DFT results

aqueous HF/H3O⁺ etching of the Si-N bond of Si(OH)2-NH within the Si(OH)2NH(SiH2NH) ring (cluster representing silicon nitride), with 3 extra water molecules treated explicitly, 1 mol L⁻¹ preassembled etchant, via an associative pathway by LC-ωPBE-D3(BJ)/SMD//B3LYP-D4 (remark: this method missed its lab check) => ΔG(separated reactants → reactant complex) at 25 °C -12.8 kJ mol⁻¹
the aqueous cleavage of the Sn-N bond of Sn(OH)3-NHSn(OH)3 (a cluster model of the oxidised surface of a nitride of Sn) by H3PO4, 3 further explicit waters, etchant at 1 mol/L, a path on which the metal first binds the new group by LC-ωPBE-D3(BJ)/SMD//B3LYP-D4 (remark: this method missed its lab check; includes the metal's uptake of water; the metal may hold too few waters; forms with a further bridge, which can be much lower, were left out) => ΔG(separated reactants → reactant complex) at 25 °C -106.7 kJ mol⁻¹, relative Gibbs energy of TS1 (Sn-O bond forming and H transfer, 25 °C, separated reactants taken as zero) -99.3 kJ mol⁻¹, ΔG of the product complex vs. separated reactants (25 °C) -147.4 kJ mol⁻¹
aqueous oxidation of the Si-P bond of SiH2(OH)-PH2 (a cluster model of phosphorus-doped silicon) by H2O2 with HF, 3 additional explicit water molecules, 1 M preassociated etchant, stepwise oxidation by ωB97M-V/C-PCM//B3LYP-D4 (remark: this method missed its lab check) => ΔG(separated reactants → reactant complex) at 25 °C 21.3 kJ mol⁻¹, G(TS1) − ΣG(isolated reactants) at 25 °C (Si–O bond formation and 2 H transfers) 48.2 kJ mol⁻¹, G_rel of the intermediate (adduct, 25 °C, separated reactants as reference) 43.9 kJ mol⁻¹, relative Gibbs energy of transition state 2 (separated reactants = 0), P–O formation with Si–P and O–O cleavage and 3 H transfers, 25 °C 93.6 kJ mol⁻¹, ΔG of the product complex vs. separated reactants (25 °C) -422.0 kJ mol⁻¹
the aqueous cleavage of the Si-N bond of Si(CH3)(OH)2-NHSiH3 (a cluster model of SiCN) by OH⁻ with N(CH3)4⁺, 3 further explicit waters, etchant at 1 mol/L, its parts already together, associative path by ωB97M-V/C-PCM//B3LYP-D4 (remark: this method missed its lab check) => ΔG(separated reactants → reactant complex) at 25 °C -10.3 kJ mol⁻¹, relative Gibbs energy of TS1 (Si-O bond forming and H transfer, 25 °C, separated reactants taken as zero) 38.3 kJ mol⁻¹, G_rel of the intermediate (adduct, 25 °C, separated reactants as reference) 15.0 kJ mol⁻¹, G_rel of transition state 2 (H transfer and Si–N bond rupture, 25 °C, zero at the isolated reactants) 54.8 kJ mol⁻¹, ΔG of the product complex vs. separated reactants (25 °C) -47.9 kJ mol⁻¹